1L Al$_{2}$SeTe$_{2}$ (α-In$_{2}$Se$_{3}$ prototype, bottom→top Se-Al-Te-Al-Te), polar form: 4-fold metal down, uniform switching, fixed cell, starting 4-fold down and 6-fold up, s = path length over all atoms
functional: r2SCAN+rVV10
remark: not checked against measurements
E − E$_{start}$ at s = 2.9 Å: 151.4 meV per 5-atom cell
E − E$_{start}$ at s = 3.31 Å: 159.4 meV per 5-atom cell
E − E$_{start}$ at s = 3.61 Å: 152.6 meV per 5-atom cell
E − E$_{start}$ at s = 3.9 Å: 135.8 meV per 5-atom cell
E − E$_{start}$ at s = 4.24 Å: 111.1 meV per 5-atom cell
E − E$_{start}$ at s = 4.54 Å: 92.9 meV per 5-atom cell